Calculated properties

- Sc<sub>2</sub>RuGa (No. 123): r2SCAN V<sub>zz</sub> at the Sc nucleus -0.13 ×10²¹ V/m², EFG asymmetry parameter η at the Sc site 0.00, absolute value of the nuclear quadrupole coupling constant of scandium 0.707 MHz, Sc NQR frequency ν<sub>NQR</sub> (highest line) 0.152 MHz, V<sub>zz</sub> at the Ru nucleus 6.19 ×10²¹ V/m², EFG asymmetry parameter η at the Ru site 0.00